First-principles data

- beta-Ga$_{2}$O$_{3}$ (010) (clean surface), surface O atom (bonded to Ga, and to Ti of the adsorbate; 0.8 Å above the adsorbate-free surface's top heavy atom) beside the adsorbed product of the step TiCl4 → TiCl3* + Cl*, surface coverage 0.73 nm⁻²: r2SCAN+rVV10 (remark: the surface is metastable, as it has a lower form; the product may have lower forms) bonded O–Ga distance 1.82 Å, r(O_surf–Ti_ads) 1.72 Å